Simulation summary

With DFT-HSE06, we obtain for an O vacancy with added N near the interface of amorphous Al2O3 on amorphous InGaZnO4 (1.6 Å into the amorphous InGaZnO4 from interface 2) (remark: one site in one model; includes a wider rearrangement of the stack; a lower structure may be missing; an unsure charge correction; not checked against measurements) a binding energy (positive if bound) relative to a free N atom (Fermi level at the VBM of amorphous InGaZnO4) of 4.44 eV and a binding energy (positive if bound) relative to a free N atom (Fermi level at mid-gap of amorphous InGaZnO4) of 2.04 eV.

Calculations on an O vacancy with added N near the interface of amorphous HfO2 on amorphous InGa3Zn2O8 (2.0 Å into the amorphous HfO2 from interface 1) with HISS (remark: one site in one model; not checked against measurements) yield a binding energy (positive if bound) relative to a free N atom (charge 0 before and after) of 5.29 eV.

With HISS, we obtain for an O vacancy with added N near the interface of amorphous Al2O3 on amorphous InGa3Zn2O8 (4.9 Å into the amorphous InGa3Zn2O8 from interface 1) (remark: one site in one model; a lower structure may be missing; includes a wider rearrangement of the stack; not checked against measurements) a binding energy (positive if bound) relative to a free N atom (charge +2 before and after) of 2.43 eV, a binding energy (positive if bound) relative to a free N atom (Fermi level at the VBM of amorphous InGa3Zn2O8) of 4.16 eV and a binding energy (positive if bound) relative to a free N atom (Fermi level at mid-gap of amorphous InGa3Zn2O8) of 2.43 eV.

Calculations on near-interfacial V_O defect with one N atom added, a-HfO2 on a-InGaZn4O7 (within non-crystalline HfO2, 0.2 Å from interface no. 1) with DFT-HSE06 (remark: one site in one model; includes a wider rearrangement of the stack; not checked against measurements) yield a binding energy (positive if bound) relative to a free N atom (charge +1 before and after) of 3.76 eV.

Calculations on V_O with added N near the a-SiO2/a-InGaZnO4 interface (model 2) (within non-crystalline InGaZnO4, 0.5 Å from interface no. 1) with DFT-r2SCAN (remark: one site in one model; includes a wider rearrangement of the stack; a lower structure may be missing; not checked against measurements) yield a binding energy (positive if bound) relative to a free N atom (Fermi level at the VBM of amorphous InGaZnO4) of 1.29 eV, a binding energy (positive if bound) relative to a free N atom (Fermi level at mid-gap of amorphous InGaZnO4) of 2.80 eV and a binding energy (positive if bound) relative to a free N atom (Fermi level at the CBM of amorphous InGaZnO4) of 4.78 eV.

With HISS, we obtain for near-interfacial V_O defect with one N atom added, a-HfO2 on a-In3GaZn2O8 (within non-crystalline In3GaZn2O8, 6.4 Å from interface no. 1) (remark: one site in one model; includes a wider rearrangement of the stack; not checked against measurements) a binding energy (positive if bound) relative to a free N atom (charge +1 before and after) of 2.99 eV.

With DFT-HSE06, we obtain for an O vacancy with added N near the interface of amorphous Al2O3 on amorphous InGaZn4O7 (1.0 Å into the amorphous InGaZn4O7 from interface 1) (remark: one site in one model; a lower structure may be missing; includes a wider rearrangement of the stack; not checked against measurements) a binding energy (positive if bound) relative to a free N atom (charge +2 before and after) of 2.45 eV, a binding energy (positive if bound) relative to a free N atom (Fermi level at the VBM of amorphous InGaZn4O7) of 3.39 eV and a binding energy (positive if bound) relative to a free N atom (Fermi level at mid-gap of amorphous InGaZn4O7) of 2.45 eV.

With DFT-r2SCAN, we obtain for a V_O–N complex near the a-Al2O3/bixbyite In2O3(001) interface (within non-crystalline Al2O3, 5.2 Å from interface no. 1) (remark: one site in one model; a nearby site is lower; a lower state of another sort isn't counted; a lower structure may be missing; not checked against measurements) a binding energy (positive if bound) relative to a free N atom (Fermi level at the CBM of bixbyite In2O3) of 5.41 eV.

Calculations on an O vacancy with added N near the interface of monoclinic HfO2(001) on amorphous SiO2 (0.2 Å into the monoclinic HfO2 from interface 1) with HISS (remark: one site in one model; the defect moves or rebonds away from this site; not checked against measurements) yield a binding energy (positive if bound) relative to a free N atom (Fermi level at mid-gap of monoclinic HfO2) of 2.03 eV.

With HISS, we obtain for near-interfacial V_O defect with one N atom added, a-Al2O3 on a-In3GaZn2O8 (within non-crystalline Al2O3, 0.4 Å from interface no. 2) (remark: one site in one model; includes a wider rearrangement of the stack; not checked against measurements) a binding energy (positive if bound) relative to a free N atom (charge +1 before and after) of 4.12 eV and a binding energy (positive if bound) relative to a free N atom (charge 0 before and after) of 4.28 eV.

Calculations on near-interfacial V_O defect with one N atom added, a-HfO2 on a-In2O3 (within non-crystalline HfO2, 5.4 Å from interface no. 1) with DFT-r2SCAN (remark: one site in one model; includes a wider rearrangement of the stack; not checked against measurements) yield a binding energy (positive if bound) relative to a free N atom (charge +1 before and after) of 4.98 eV.

Calculations on the nitrogen–oxygen-vacancy complex in the vicinity of the Si(001)–HfO2 interface (0.3 Å into the amorphous HfO2 from interface 1, the upper (001) face of Si against HfO2) with DFT-HSE06 (remark: one site in one model; includes a wider rearrangement of the stack; not checked against measurements) yield a binding energy (positive if bound) relative to a free N atom (charge +1 before and after) of 7.85 eV.